crystal; symmetry; case; theory; remark; result
ordered InSe0.5S0.5; Pm, monoclinic; -; PET-MAD-S 1.6+D3(BJ) (machine-learned potential); -; volume 27.7 A^3/atom
TaNbP2; Cm; -; r2SCAN; doubtful: it includes the strain energy of another functional's geometry; ΔEf -1.05 eV per atom
Janus SnSSe; P3m1, trigonal; P dopant on a Se site (P_Se), doped with 16.7% phosphorus and biaxially strained by +0.75% in the (0001) plane; HSE06; -; "computed highest occupied to lowest unoccupied eigenvalue gap 0.304 eV; maximum local spin moment 0.255 Bohr magnetons"
YSc3InN5; I4mm; (110) surface, 6.9 Å film; PBEsol; -; EA 2.73 eV